Computed values

[r2SCAN+rVV10] clean Rh(111), surface Rh atom (bonded to H and 9 Rh; level with the adsorbate-free surface's top heavy atom) beside the adsorbed product of the step SiH2Cl* → SiH2* + Cl* (earlier: SiH2Cl2 dissociates at its bond to Cl), areal coverage of 1.01 per square nanometer (remark: the product may have lower forms): bond length Rh-H = 1.88 Å, shortest bond length Rh-Rh = 2.65 Å, longest bond length Rh-Rh = 2.73 Å